DFT results

## HfZr2N3 (P-3m1), dilute Cr solute
r2SCAN meta-GGA results
Cr solution energy E_sol: -0.04 eV
heat of solution of chromium at its solubility limit: 0.49 eV
change in crystal volume on incorporating a single chromium impurity: -4.1 Å³

## Co4ZnSi3 (#146)
r2SCAN meta-GGA results
shear modulus: 122 GPa
modulus of elasticity in tension: 307 GPa

## ordered Hg0.75Cd0.25Te (#215), Fe interstitial (Fe_i)
r²SCAN+rVV10 results
E_b of one added Fe atom: -2.23 eV
partial atomic volume of a single added Fe atom: 13.0 Å³
difference in total cell magnetic moment (with minus without one interstitial Fe atom): 2.06 Bohr magnetons

## TmV3O9 (C2/c)
r2SCAN meta-GGA results
ρ: 3.34 g/cm3
decomposition energy ΔE_d (compound minus competing phases): 29 meV per atom

## CrTeBr (#59)
r²SCAN+rVV10 results
remark: the magnetic order is undecided
magnetization M: 1.02 μ_B/atom

## MgHgZn2S4 (#121)
HSE06 hybrid DFT results
theoretical bandgap energy: 2.69 eV

## TaNb6Ga (#200), (111) face
r2SCAN meta-GGA results
surface formation energy: 2.49 J/m^2

## Sc3BO6 (Pnma)
HSE06+D3 results
magnetization M: 0.00 μ_B/atom

## Sc6RuTe2 (#189)
r2SCAN meta-GGA results
ρ: 5.23 g/cm3
decomposition energy ΔE_d (compound minus competing phases): -8 meV per atom
energy of cohesion: 4.68 eV per atom
density of states at the Fermi level: 0.96 per eV per atom

## Bi12In3CrO28 (#1)
r2SCAN meta-GGA results
volume per atom: 14.8 Å³ per atom

## MnTi3Se8 (#166)
r²SCAN+rVV10 results
volume per atom: 22.4 Å³ per atom

## Ca2La3Ag3MgF18 (P1), no spin
PBE0 results
theoretical minimum direct energy gap: 5.57 eV
ρ: 5.19 g/cm3

## L21 Ru2MnGe
r2SCAN meta-GGA results
formation enthalpy: -0.35 eV per atom

## Ba16PrSc7Mo8O48 (#69)
r²SCAN+U results
formation enthalpy: -3.09 eV per atom

## Er4SiTe3 (#65), (201) face
r2SCAN meta-GGA results
r2SCAN-calculated energy of nondissociative adsorption of NH3: -1.10 eV

## TiNb3C4 (#65), (201) face
DFT-LDA results
vacuum work function: 3.97 eV

## BaRh2Si9 (#15)
HSE06 hybrid DFT results
theoretical minimum direct energy gap: 0.55 eV
theoretical SOC-corrected band gap: 0.35 eV

## Ba2ZnO3 (#15), (10-1) face
r2SCAN meta-GGA results
remark: with the H2O split
ΔE_ads of H2O: -1.63 eV

## Bi(N3)3 (P-1)
G0W0 with spin-orbit coupling results
theoretical bandgap energy: 3.35 eV

## CsTeSe3 (#14)
r²SCAN+rVV10 results
formation enthalpy: -0.57 eV per atom

## Sr2RhO3 (#71)
r2SCAN meta-GGA results
ρ: 6.02 g/cm3
decomposition energy ΔE_d (compound minus competing phases): 14 meV per atom
energy of cohesion: 5.20 eV per atom

## Y11Al20MoO48 (#22)
r2SCAN meta-GGA results
formation enthalpy: -3.48 eV per atom

## La2Pd7Al12 (#174)
r2SCAN meta-GGA results
ρ: 6.19 g/cm3
decomposition energy ΔE_d (compound minus competing phases): 14 meV per atom
energy of cohesion: 4.61 eV per atom
density of states at the Fermi level: 0.25 per eV per atom

## CaRhGa6 (#123), neutral missing Ga atom (v_Ga), Ga-rich conditions
r2SCAN meta-GGA results
energy of formation: 1.13 eV

## Y5Pd2Cd (#140)
r2SCAN meta-GGA results
ρ: 6.14 g/cm3
decomposition energy ΔE_d (compound minus competing phases): 28 meV per atom
energy of cohesion: 4.29 eV per atom
density of states at the Fermi level: 0.99 per eV per atom

## ZnInAsTe (Pmn21)
r²SCAN+rVV10 results
ρ: 5.65 g/cm3
decomposition energy ΔE_d (compound minus competing phases): 8 meV per atom
energy of cohesion: 2.91 eV per atom

## Pb15Ti16ReO48 (#8)
r2SCAN meta-GGA results
ρ: 7.61 g/cm3
decomposition energy ΔE_d (compound minus competing phases): 56 meV per atom
energy of cohesion: 5.75 eV per atom
density of states at the Fermi level: 0.09 per eV per atom

## Cu2Mg11O13 (#12)
r2SCAN meta-GGA results
volume per atom: 9.3 Å³ per atom

## stannite CuZn2InSe4
the study of doping limits (r²SCAN, against HSE06's band edges) results
n-type Fermi-level pinning position below the conduction band edge: 0.173 eV
p-type Fermi level limit above E_v: 0.30 eV

## Ta3B2 (#127), dilute Fe dopant
r2SCAN meta-GGA results
Fe solution energy E_sol: 0.54 eV
heat of solution of iron at its solubility limit: 0.58 eV
change in crystal volume on incorporating a single iron impurity: -5.7 Å³

## A15 Mo3Pt (#223)
r2SCAN meta-GGA results
magnetization M: 0.00 μ_B/atom

## GdIr (#63)
r2SCAN meta-GGA results
remark: the magnetic order is undecided
magnetization M: 0.00 μ_B/atom